DFT results

Cu9S5 (R-3m), r2SCAN structure by r²SCAN + Boltzmann transport with a constant mean free path (remark: this method missed its lab check; so anisotropic that a polycrystal's value can lie far from the mean) -> apparent carrier conc. n_Hall at 295 K (from magnitude of avg. R_H) 0.511 ×10²² cm⁻³, ratio of Hall mobility to mean free path (in nm) at 295 K 4.00 cm²/(V s)
La2Ir3Ge5 (Ibam), after r2SCAN structural relaxation, unit cell with c < a < b by LAK + Boltzmann transport with a constant mean free path (remark: the same calculation in r2SCAN missed its lab check) -> apparent carrier conc. n_Hall at 295 K (from magnitude of avg. R_H) 2.47 ×10²² cm⁻³, ratio of Hall mobility to mean free path (in nm) at 295 K 0.748 cm²/(V s)
La4C5Cl2 (C2/m), r2SCAN-relaxed structure, b < c < a by r²SCAN + Boltzmann transport with a constant mean free path (remark: this method missed its lab check; the bands' parts of the mean Hall coefficient nearly cancel, so unequal scattering could change even its sign) -> apparent carrier conc. n_Hall at 295 K (from magnitude of avg. R_H) 1.49 ×10²² cm⁻³, ratio of Hall mobility to mean free path (in nm) at 295 K 1.45 cm²/(V s)
SrCu2Si2 (I4/mmm), at the r2SCAN equilibrium geometry by LAK + Boltzmann transport with a constant mean free path (remark: the same calculation in r2SCAN missed its lab check) -> apparent carrier conc. n_Hall at 295 K (from magnitude of avg. R_H) 18.5 ×10²² cm⁻³, ratio of Hall mobility to mean free path (in nm) at 295 K 0.269 cm²/(V s)
HfBeSi (P63/mmc), at the r2SCAN equilibrium geometry by HSE06 + Boltzmann transport with a constant mean free path (remark: the same calculation in r2SCAN missed its lab check) -> apparent carrier conc. n_Hall at 295 K (from magnitude of avg. R_H) 0.707 ×10²² cm⁻³, ratio of Hall mobility to mean free path (in nm) at 295 K 2.03 cm²/(V s)
PbNbS2 (P63/mmc), r2SCAN structure by HSE06 + Boltzmann transport with a constant mean free path (remark: the same calculation in r2SCAN missed its lab check; so anisotropic that a polycrystal's value can lie far from the mean) -> apparent carrier conc. n_Hall at 295 K (from magnitude of avg. R_H) 0.606 ×10²² cm⁻³, ratio of Hall mobility to mean free path (in nm) at 295 K 4.49 cm²/(V s)
BaCu (P63/mmc), at the r2SCAN equilibrium geometry by r²SCAN + Boltzmann transport with a constant mean free path (remark: this method missed its lab check; without dispersion, so weakly bound layers or chains may lie too far apart; the bands' parts of the mean Hall coefficient nearly cancel, so unequal scattering could change even its sign) -> apparent carrier conc. n_Hall at 295 K (from magnitude of avg. R_H) 1.58 ×10²² cm⁻³, ratio of Hall mobility to mean free path (in nm) at 295 K 1.24 cm²/(V s)
beta-strontium disilicide, at the r2SCAN equilibrium geometry by PBEsol + Boltzmann transport with a constant mean free path (remark: the same calculation in r2SCAN missed its lab check) -> apparent carrier conc. n_Hall at 295 K (from magnitude of avg. R_H) 16.0 ×10²² cm⁻³, ratio of Hall mobility to mean free path (in nm) at 295 K 0.161 cm²/(V s)
LiIrIn2 (Fm-3m), at the r2SCAN equilibrium geometry by r²SCAN + spin-orbit coupling + Boltzmann transport with a constant mean free path (remark: the same calculation in r2SCAN missed its lab check) -> apparent carrier conc. n_Hall at 295 K (from magnitude of avg. R_H) 8.24 ×10²² cm⁻³, ratio of Hall mobility to mean free path (in nm) at 295 K 0.744 cm²/(V s)
Sc3Cu4Ge4 (Immm), structure optimized with r2SCAN, axes chosen so that c > b > a by r²SCAN + spin-orbit coupling + Boltzmann transport with a constant mean free path (remark: the same calculation in r2SCAN missed its lab check; so anisotropic that a polycrystal's value can lie far from the mean) -> apparent carrier conc. n_Hall at 295 K (from magnitude of avg. R_H) 0.749 ×10²² cm⁻³, ratio of Hall mobility to mean free path (in nm) at 295 K 2.81 cm²/(V s)
LiRhAl2 (Fm-3m), at the r2SCAN equilibrium geometry by HSE06 + Boltzmann transport with a constant mean free path (remark: the same calculation in r2SCAN missed its lab check) -> apparent carrier conc. n_Hall at 295 K (from magnitude of avg. R_H) 10.3 ×10²² cm⁻³, ratio of Hall mobility to mean free path (in nm) at 295 K 0.727 cm²/(V s)
A15 Ta3Sb, at the r2SCAN equilibrium geometry by LAK + Boltzmann transport with a constant mean free path (remark: the same calculation in r2SCAN missed its lab check) -> apparent carrier conc. n_Hall at 295 K (from magnitude of avg. R_H) 0.886 ×10²² cm⁻³, ratio of Hall mobility to mean free path (in nm) at 295 K 2.30 cm²/(V s)
HfSb2 (P4/nmm), r2SCAN structure by PBEsol + Boltzmann transport with a constant mean free path (remark: the same calculation in r2SCAN missed its lab check; may not be converged; so anisotropic that a polycrystal's value can lie far from the mean) -> apparent carrier conc. n_Hall at 295 K (from magnitude of avg. R_H) 2.12 ×10²² cm⁻³, ratio of Hall mobility to mean free path (in nm) at 295 K 1.59 cm²/(V s)
HfNiAl (P-62m), at the r2SCAN equilibrium geometry by r²SCAN + spin-orbit coupling + Boltzmann transport with a constant mean free path (remark: the same calculation in r2SCAN missed its lab check; so anisotropic that a polycrystal's value can lie far from the mean) -> apparent carrier conc. n_Hall at 295 K (from magnitude of avg. R_H) 0.258 ×10²² cm⁻³
LaPdSb (P63/mmc), at the r2SCAN equilibrium geometry by HSE06 + Boltzmann transport with a constant mean free path (remark: the same calculation in r2SCAN missed its lab check; without dispersion, so weakly bound layers or chains may lie too far apart; its Fermi surface is small, so slight doping could change this greatly; so anisotropic that a polycrystal's value can lie far from the mean) -> apparent carrier conc. n_Hall at 295 K (from magnitude of avg. R_H) 0.854 ×10²² cm⁻³, ratio of Hall mobility to mean free path (in nm) at 295 K 0.467 cm²/(V s)
LiCa2Si3 (Pnnm), after r2SCAN structural relaxation, unit cell with c < a < b by r²SCAN + Boltzmann transport with a constant mean free path (remark: this method missed its lab check; so anisotropic that a polycrystal's value can lie far from the mean; numerically unsure, as it hardly conducts in one direction) -> apparent carrier conc. n_Hall at 295 K (from magnitude of avg. R_H) 0.604 ×10²² cm⁻³
Zr2Ni2In (P4/mbm), at the r2SCAN equilibrium geometry by r²SCAN + spin-orbit coupling + Boltzmann transport with a constant mean free path (remark: the same calculation in r2SCAN missed its lab check; so anisotropic that a polycrystal's value can lie far from the mean) -> apparent carrier conc. n_Hall at 295 K (from magnitude of avg. R_H) 1.65 ×10²² cm⁻³, ratio of Hall mobility to mean free path (in nm) at 295 K 2.43 cm²/(V s)
Nb4AlC3 (P63/mmc), at the r2SCAN equilibrium geometry by r²SCAN + spin-orbit coupling + Boltzmann transport with a constant mean free path (remark: the same calculation in r2SCAN missed its lab check; so anisotropic that a polycrystal's value can lie far from the mean) -> apparent carrier conc. n_Hall at 295 K (from magnitude of avg. R_H) 0.640 ×10²² cm⁻³, ratio of Hall mobility to mean free path (in nm) at 295 K 4.25 cm²/(V s)
Mg3Pd (P63cm), at the r2SCAN equilibrium geometry by PBEsol + Boltzmann transport with a constant mean free path (remark: the same calculation in r2SCAN missed its lab check) -> apparent carrier conc. n_Hall at 295 K (from magnitude of avg. R_H) 23.5 ×10²² cm⁻³, ratio of Hall mobility to mean free path (in nm) at 295 K 0.218 cm²/(V s)
D022 NbNi3, at the r2SCAN equilibrium geometry by r²SCAN + Boltzmann transport with a constant mean free path (remark: this method missed its lab check) -> apparent carrier conc. n_Hall at 295 K (from magnitude of avg. R_H) 6.79 ×10²² cm⁻³, ratio of Hall mobility to mean free path (in nm) at 295 K 0.686 cm²/(V s)
Y3WB7 (Cmcm), relaxed using the r2SCAN functional, a the shortest axis and b the longest by LAK + Boltzmann transport with a constant mean free path (remark: the same calculation in r2SCAN missed its lab check) -> apparent carrier conc. n_Hall at 295 K (from magnitude of avg. R_H) 0.175 ×10²² cm⁻³, ratio of Hall mobility to mean free path (in nm) at 295 K 4.93 cm²/(V s)
antiperovskite La3AlN (Pm-3m), at the r2SCAN equilibrium geometry by LAK + Boltzmann transport with a constant mean free path (remark: the same calculation in r2SCAN missed its lab check; without dispersion, so weakly bound layers or chains may lie too far apart) -> apparent carrier conc. n_Hall at 295 K (from magnitude of avg. R_H) 1.32 ×10²² cm⁻³, ratio of Hall mobility to mean free path (in nm) at 295 K 1.87 cm²/(V s)
La4RuCd (F-43m), at the r2SCAN equilibrium geometry by r²SCAN + Boltzmann transport with a constant mean free path (remark: this method missed its lab check; the bands' parts of the mean Hall coefficient nearly cancel, so unequal scattering could change even its sign) -> apparent carrier conc. n_Hall at 295 K (from magnitude of avg. R_H) 20.9 ×10²² cm⁻³, ratio of Hall mobility to mean free path (in nm) at 295 K 0.0785 cm²/(V s)
CuBe (Pm-3m), at the r2SCAN equilibrium geometry by LAK + Boltzmann transport with a constant mean free path (remark: the same calculation in r2SCAN missed its lab check) -> apparent carrier conc. n_Hall at 295 K (from magnitude of avg. R_H) 13.6 ×10²² cm⁻³, ratio of Hall mobility to mean free path (in nm) at 295 K 0.723 cm²/(V s)
Y5Si3 (P63/mcm), r2SCAN structure by LAK + Boltzmann transport with a constant mean free path (remark: the same calculation in r2SCAN missed its lab check) -> apparent carrier conc. n_Hall at 295 K (from magnitude of avg. R_H) 0.398 ×10²² cm⁻³, ratio of Hall mobility to mean free path (in nm) at 295 K 3.72 cm²/(V s)
LiCu2P2 (I4/mmm), at the r2SCAN equilibrium geometry by r²SCAN + Boltzmann transport with a constant mean free path (remark: this method missed its lab check) -> apparent carrier conc. n_Hall at 295 K (from magnitude of avg. R_H) 2.73 ×10²² cm⁻³, ratio of Hall mobility to mean free path (in nm) at 295 K 1.33 cm²/(V s)
Ti2P (P-62m), r2SCAN structure by HSE06 + Boltzmann transport with a constant mean free path (remark: the same calculation in r2SCAN missed its lab check) -> apparent carrier conc. n_Hall at 295 K (from magnitude of avg. R_H) 1.24 ×10²² cm⁻³, ratio of Hall mobility to mean free path (in nm) at 295 K 2.26 cm²/(V s)
YRh5 (P6/mmm), r2SCAN structure by LAK + Boltzmann transport with a constant mean free path (remark: the same calculation in r2SCAN missed its lab check) -> apparent carrier conc. n_Hall at 295 K (from magnitude of avg. R_H) 7.26 ×10²² cm⁻³, ratio of Hall mobility to mean free path (in nm) at 295 K 1.18 cm²/(V s)
SrRu4Sb12 (Im-3), at the r2SCAN equilibrium geometry by LAK + Boltzmann transport with a constant mean free path (remark: the same calculation in r2SCAN missed its lab check; may not be converged) -> apparent carrier conc. n_Hall at 295 K (from magnitude of avg. R_H) 0.604 ×10²² cm⁻³, ratio of Hall mobility to mean free path (in nm) at 295 K 1.87 cm²/(V s)
Sr5Al9 (R-3m), at the r2SCAN equilibrium geometry by PBEsol + Boltzmann transport with a constant mean free path (remark: the same calculation in r2SCAN missed its lab check; so anisotropic that a polycrystal's value can lie far from the mean) -> apparent carrier conc. n_Hall at 295 K (from magnitude of avg. R_H) 1.79 ×10²² cm⁻³, ratio of Hall mobility to mean free path (in nm) at 295 K 1.45 cm²/(V s)
Ba7Al4Ge9 (Fmm2), r2SCAN structure, axes c < a < b by r²SCAN + Boltzmann transport with a constant mean free path (remark: this method missed its lab check; the bands' parts of the mean Hall coefficient nearly cancel, so unequal scattering could change even its sign; so anisotropic that a polycrystal's value can lie far from the mean) -> apparent carrier conc. n_Hall at 295 K (from magnitude of avg. R_H) 1.47 ×10²² cm⁻³, ratio of Hall mobility to mean free path (in nm) at 295 K 0.682 cm²/(V s)
PtTe (R-3m), r2SCAN structure by r²SCAN + spin-orbit coupling + Boltzmann transport with a constant mean free path (remark: the same calculation in r2SCAN missed its lab check; without dispersion, so weakly bound layers or chains may lie too far apart) -> apparent carrier conc. n_Hall at 295 K (from magnitude of avg. R_H) 3.67 ×10²² cm⁻³, ratio of Hall mobility to mean free path (in nm) at 295 K 1.32 cm²/(V s)